Computed values

the aqueous cleavage of the Hf-O bond of Hf(OH)3-OHf(OH)3 (a cluster model of HfO2) by H2O2 (keeping its O-O bond), 3 further explicit waters, etchant at 1 mol/L, a path on which the metal first binds the new group; ωB97M-V/C-PCM//B3LYP-D4 (remark: this method missed its lab check; in ωB97M-V/SMD it lies below a neighboring minimum, so is no barrier from that side; includes the metal's uptake of water; the metal may hold too few waters; forms with a further bridge, which can be much lower, were left out); Gibbs free energy of the second transition state (H transfer) relative to the separated reactants at 25 °C: -152.5 kJ/mol; free energy of the third activated complex (H transfer) relative to the sum of the individual reactant free energies at 25 °C: -168.2 kJ/mol
aqueous cleavage of the Si-O bond of Si(OSiH3)2(O⁻)-OSiH3 (a cluster model of SiO2 in an alkali) by HF with H3O⁺, 3 extra explicit H2O, [preassociated etchant] = 1 M, associative mechanism; LC-ωPBE-D3(BJ)/SMD//B3LYP-D4 (remark: this method missed its lab check; in ωB97M-V/SMD it lies below a neighboring minimum, so is no barrier from that side); Gibbs free energy of the second transition state (H transfer) relative to the separated reactants at 25 °C: -47.8 kJ/mol; G(TS3, Si-O breaking) − ΣG(isolated reactants) at 25 °C: -40.8 kJ/mol
aqueous oxidation of the Si-Si bond of Si(OSiH3)(SiH3)(OH)-SiH3 (a cluster model of silicon with oxygen) by peracetic acid, reactants plus 3 explicit H2O, etchant conc. 1 M, multistep oxidative route; r2SCAN-D4/SMD//B3LYP-D4 (remark: this method missed its lab check); ΔG(TS2) vs. separated reactants (Si–O forming, Si–Si and O–O breaking, 25 °C): 38.9 kJ/mol
Si–Cl cleavage reaction of SiH$_{3}$-Cl with HF$_{2}$⁻ in water, 3 extra explicit H2O, [etchant] = 1 M, associative pathway; PBE0-D3(BJ)/SMD//B3LYP-D4 (remark: this method missed its lab check; no saddle was found, so a constrained structure stands in for it); ΔG of TS2 vs. separated reactants (Si–Cl cleavage, 25 °C): -15.0 kJ/mol
aqueous cleavage of the Si-C bond of SiF3-C≡CH (a cluster model of a low-k film, as made or after a plasma) by water, 3 additional explicit water molecules, pure water, associative mechanism; r2SCAN-D4/SMD//B3LYP-D4 (remark: this method missed its lab check; in ωB97M-V/SMD it lies below a neighboring minimum, so is no barrier from that side); Gibbs free energy of the second transition state (H transfer) relative to the separated reactants at 25 °C: -4.9 kJ/mol
breaking of the Si-O bond in a cluster model of SiO$_{2}$, Si(OSiH$_{3}$)$_{2}$(OH)-OH, on reaction with HF in the aqueous phase, 3 extra explicit H2O, [etchant] = 1 M, associative pathway; ωB97M-V/SMD//B3LYP-D4 (remark: this method missed its lab check); Gibbs free energy of TS2 (3 H transfers) relative to the separated reactants at 25 °C: 50.6 kJ/mol; relative Gibbs energy of intermediate 3 (adduct, 25 °C, separated reactants = 0): 22.0 kJ/mol
scission of the Ge–O linkage in Ge(GeH$_{3}$)(OH)$_{2}$–OGeH$_{3}$ (cluster representing the native oxide on Ge) by HF in water, 3 extra explicit H2O, [etchant] = 1 M, associative pathway; LC-ωPBE-D3(BJ)/SMD//B3LYP-D4 (remark: this method missed its lab check; in ωB97M-V/SMD it lies below a neighboring minimum, so is no barrier from that side); Gibbs free energy of TS2 (2 H transfers) relative to the separated reactants at 25 °C: 51.7 kJ/mol; free energy of the third activated complex (H transfer) relative to the sum of the individual reactant free energies at 25 °C: 48.3 kJ/mol
water attack on cluster-modeled GaP (Ga(OH)$_{2}$(H$_{2}$O)-PH$_{2}$) with Ga-P bond rupture in aqueous solution, hydrolysis, 1 extra explicit water, pure water; LC-ωPBE-D3(BJ)/SMD//B3LYP-D4 (remark: this method missed its lab check; in ωB97M-V/SMD it lies below a neighboring minimum, so is no barrier from that side; includes the metal's uptake of water; the metal may hold too few waters); ΔG of TS2 vs. separated reactants (Ga–P cleavage, 25 °C): 13.8 kJ/mol
aqueous reaction Si(OH)F$_{2}$-NHSiH$_{3}$ + HF + HCl (Si–N cleavage, silicon nitride cluster model), 3 extra explicit H2O, [preassociated etchant] = 1 M, associative mechanism; r2SCAN-D4/SMD//B3LYP-D4 (remark: this method missed its lab check; no saddle was found, so a constrained structure stands in for it); ΔG of TS2 vs. separated reactants (Si–N cleavage, 25 °C): -8.0 kJ/mol
aqueous scission of the gallium–oxygen bond in GaCl$_{2}$(H$_{2}$O)-OGa(OH)$_{2}$(H$_{2}$O) (a molecular model for Ga$_{2}$O$_{3}$) by HF in the presence of H$_{3}$O⁺, extra explicit H2O: 3, etchant: 1 mol/L, preassociated, pathway: metal binds incoming ligand first; r2SCAN-D4/SMD//B3LYP-D4 (remark: this method missed its lab check; no saddle was found, so a constrained structure stands in for it; includes the metal's uptake of water; the metal may hold too few waters; forms with a further bridge, which can be much lower, were left out); ΔG of TS2 vs. separated reactants (Ga–O cleavage, 25 °C): -29.7 kJ/mol
OH⁻-mediated Si–Ge bond breaking with N(CH$_{3}$)$_{4}$⁺ participation in the SiGe model compound SiH(GeH$_{3}$)(OH)-GeH$_{3}$ in water, 3 extra explicit H2O, [preassociated etchant] = 1 M, associative mechanism; ωB97M-V/SMD//B3LYP-D4 (remark: this method missed its lab check; in ωB97M-V/SMD it lies below a neighboring minimum, so is no barrier from that side); ΔG of TS2 vs. separated reactants (Si–Ge cleavage, 25 °C): -5.1 kJ/mol
the aqueous cleavage of the Si-Si bond of SiH(SiH3)2-SiH3 (a cluster model of silicon) by F⁻, no further explicit waters, etchant at 1 mol/L, associative path; PBE0-D3(BJ)/SMD//B3LYP-D4 (remark: this method missed its lab check; no saddle was found, so a constrained structure stands in for it; with so few waters the separated reactants lie too high, so the etchant seems too reactive); free energy of the second transition state (Si–Si bond breaking) with respect to the isolated reactants at 25 °C: 51.9 kJ/mol
breaking of the Si-O bond in a cluster model of SiO$_{2}$, Si(OH)F$_{2}$-OSiH$_{3}$, on reaction with HF in the aqueous phase, 2 extra explicit H2O, [etchant] = 1 M, associative pathway; ωB97M-V/C-PCM//B3LYP-D4 (remark: this method missed its lab check; in ωB97M-V/SMD it lies below a neighboring minimum, so is no barrier from that side); Gibbs free energy of the second transition state (H transfer) relative to the separated reactants at 25 °C: 33.3 kJ/mol
cleavage of the In–P bond by aqueous OH⁻ in the In(OH)$_{2}$(H$_{2}$O)-PH$_{2}$ cluster model of InP, no explicit water beyond the model, etchant concentration 1 mol·L⁻¹, hydrolysis mechanism; DLPNO-CCSD(T)/CBS//B3LYP-D4 plus ωB97M-V/SMD solvation (remark: this method missed its lab check; in ωB97M-V/SMD it lies below a neighboring minimum, so is no barrier from that side; includes the metal's uptake of water; the metal may hold too few waters; with so few waters the separated reactants lie too high, so the etchant seems too reactive); Gibbs free energy of the second transition state (H transfer) relative to the separated reactants at 25 °C: 16.0 kJ/mol
scission of the Ge–O linkage in Ge(GeH$_{3}$)$_{3}$–OGeH$_{3}$ (cluster representing the native oxide on Ge) by H$_{3}$PO$_{4}$ in water, 3 extra explicit H2O, [etchant] = 1 M, associative pathway; ωB97M-V/C-PCM//B3LYP-D4 (remark: this method missed its lab check; no saddle was found, so a constrained structure stands in for it); ΔG of TS2 vs. separated reactants (Ge–O cleavage, 25 °C): 39.6 kJ/mol
cleavage of the Si–Ge bond by aqueous HF$_{2}$⁻ in the SiH$_{2}$(GeH$_{3}$)-GeH$_{3}$ cluster model of SiGe, 4 extra explicit H2O, [etchant] = 1 M, associative pathway; PBE0-D3(BJ)/SMD//B3LYP-D4 (remark: this method missed its lab check; no saddle was found, so a constrained structure stands in for it; in ωB97M-V/SMD it lies below a neighboring minimum, so is no barrier from that side); ΔG of TS2 vs. separated reactants (Si–Ge cleavage, 25 °C): 80.4 kJ/mol
aqueous-phase scission of the scandium–oxygen bond in ScF$_{2}$(H$_{2}$O)-OSc(OH)$_{2}$(H$_{2}$O) (a molecular model for Sc$_{2}$O$_{3}$) by H$_{2}$O$_{2}$ (whose oxygen–oxygen bond stays intact), extra explicit waters: 3, etchant: 1 M, path: new group binds to the metal first; r2SCAN-D4/SMD//B3LYP-D4 (remark: this method missed its lab check; in ωB97M-V/SMD it lies below a neighboring minimum, so is no barrier from that side; includes the metal's uptake of water; the metal may hold too few waters; forms with a further bridge, which can be much lower, were left out); Gibbs free energy of the second transition state (H transfer) relative to the separated reactants at 25 °C: -95.5 kJ/mol; free energy of the third activated complex (H transfer) relative to the sum of the individual reactant free energies at 25 °C: -109.8 kJ/mol
reaction of H3PO4 with AlCl2(H2O)–PH2 (model compound for AlP) that cleaves the Al–P linkage in aqueous solution, 3 extra explicit H2O, [etchant] = 1 M, incoming ligand coordinates to the metal first; PBE0-D3(BJ)/SMD//B3LYP-D4 (remark: this method missed its lab check; the vibrations don't confirm a saddle; includes the metal's uptake of water; the metal may hold too few waters); ΔG of TS2 vs. separated reactants (Al–O formation, 25 °C): -31.5 kJ/mol
the aqueous cleavage of the Si-C bond of Si(OH)-CH2 at a corner of the cage Si4(CH2)6, whose other corners bear H (a cluster model of SiC) by acid hydrolysis with H3O⁺, 3 further explicit waters, etchant at 1 mol/L, dissociative path; ωB97M-V/SMD//B3LYP-D4 (remark: this method missed its lab check; no saddle was found, so a constrained structure stands in for it; probably too high, as the hydronium must stay beside the bond); ΔG of TS2 vs. separated reactants (Si–O formation, 25 °C): 81.4 kJ/mol
the aqueous cleavage of the Si-O bond of Si(OSiH3)3-OSiH3 (a cluster model of SiO2) by HF with HCl, 3 further explicit waters, etchant at 1 mol/L, its parts already together, associative path; ωB97M-V/C-PCM//B3LYP-D4 (remark: this method missed its lab check; in ωB97M-V/SMD it lies below a neighboring minimum, so is no barrier from that side); Gibbs free energy of the second transition state (H transfer) relative to the separated reactants at 25 °C: 69.6 kJ/mol
aqueous cleavage of the Si-O bond of Si(OH)2F-OH by HF2⁻ with NH4⁺, 3 extra explicit H2O, [preassociated etchant] = 1 M, associative mechanism; ωB97M-V/C-PCM//B3LYP-D4 (remark: this method missed its lab check; in ωB97M-V/SMD it lies below a neighboring minimum, so is no barrier from that side); Gibbs free energy of the second transition state (H transfer) relative to the separated reactants at 25 °C: 20.0 kJ/mol
aqueous cleavage of the B-O bond of BF2-OSi(OH)3 (a cluster model of borosilicate glass) by HO2⁻ (keeping its O-O bond), 3 extra explicit H2O, [etchant] = 1 M, associative pathway; LC-ωPBE-D3(BJ)/SMD//B3LYP-D4 (remark: this method missed its lab check; in ωB97M-V/SMD it lies below a neighboring minimum, so is no barrier from that side); Gibbs free energy of the second transition state (H transfer) relative to the separated reactants at 25 °C: -52.5 kJ/mol
the aqueous cleavage of the Si-O bond of Si(C(CH3)3)(OH)2-OSiH3 (a cluster model of a low-k film or a silane's monolayer) by acid hydrolysis with H3O⁺, 3 further explicit waters, etchant at 1 mol/L, associative path; LC-ωPBE-D3(BJ)/SMD//B3LYP-D4 (remark: this method missed its lab check; in ωB97M-V/SMD it lies below a neighboring minimum, so is no barrier from that side; probably too high, as the hydronium must stay beside the bond); ΔG of TS2 vs. separated reactants (Si–O cleavage, 25 °C): 100.4 kJ/mol
breaking of the Sn-O bond in a cluster model of SnO$_{2}$, Sn(OH)$_{3}$-OSn(OH)$_{3}$, on reaction with HF in the aqueous phase, extra explicit waters: 6, etchant: 1 M, path: new group binds to the metal first; ωB97M-V/SMD//B3LYP-D4 (remark: this method missed its lab check; in ωB97M-V/SMD it lies below a neighboring minimum, so is no barrier from that side; includes the metal's uptake of water; the metal may hold too few waters; forms with a further bridge, which can be much lower, were left out); Gibbs free energy of TS2 (2 H transfers) relative to the separated reactants at 25 °C: -92.7 kJ/mol
aqueous Si-O bond scission in Si(NH$_{2}$)$_{2}$(OH)-OSiH$_{3}$, a silicon oxynitride cluster, by HF in the presence of HCl, 3 extra explicit H2O, [preassociated etchant] = 1 M, associative mechanism; PBE0-D3(BJ)/SMD//B3LYP-D4 (remark: this method missed its lab check; in ωB97M-V/SMD it lies below a neighboring minimum, so is no barrier from that side); Gibbs free energy of the second transition state (H transfer) relative to the separated reactants at 25 °C: -44.7 kJ/mol; ΔG(TS5) vs. separated reactants (H transfer, 25 °C): -83.4 kJ/mol; ΔG$_{TS6}$ relative to the separated reactants, H-transfer step, 25 °C: -74.1 kJ/mol
water attack on cluster-modeled SiO$_{2}$ (Si(OH)$_{2}$F-OSi(OH)$_{3}$) with Si-O bond rupture in aqueous solution, 2 additional explicit water molecules, pure water, associative mechanism; ωB97M-V/SMD//B3LYP-D4 (remark: this method missed its lab check; in ωB97M-V/SMD it lies below a neighboring minimum, so is no barrier from that side); Gibbs free energy of the second transition state (H transfer) relative to the separated reactants at 25 °C: 50.9 kJ/mol; free energy of the third activated complex (H transfer) relative to the sum of the individual reactant free energies at 25 °C: 54.9 kJ/mol